Within r2SCAN, the (100) surface of Cs2CaI4 [I4/mmm] (9.1 Å film) is found to have a surface energy of 0.13 J/m2.
The (110) facet of Y2ScRh3 [#123] (9.3 Å thick layer) was studied in WC (remark: doubtful: it includes the strain energy of another functional's geometry), where its surface energy equals 1.59 J/m2.
Within HSE06, the (100) facet of K3Na2I5 [#71] (9.5 Å thick layer) is found to have a surface energy of 0.18 J/m2.
The (10-10) surface of Ca3PdGa3Ge2 [P-62m] (17.9 Å film) was studied in MS-PBEl (remark: doubtful: it includes the strain energy of another functional's geometry), where its surface energy equals 0.92 J/m2.